Simulation summary

Pt3HgIn2 [P4/mmm] was studied in r²SCAN (remark: without LO-TO splitting), where its maximum zone-center phonon frequency (no LO-TO splitting) equals 160 1/cm.

Within r²SCAN, Fe2In3 [P-3m1] is found to have a B_0 of 76 GPa.

Pd7Ge [Fm-3m] was studied in GFN1-xTB (tight binding), where its shear modulus (VRH average) equals 14.52 GPa, its VRH Young's modulus equals 42.06 GPa, its c11 equals 145.8 GPa, its c12 equals 131.7 GPa, its c44 equals 23.47 GPa and its ν_H equals 0.449.

Within revPBE0, InGaAl5P7 [R3m] (+1% biaxial strain in the (0001) plane) is found to have an atomic volume of 21.7 Å³/atom.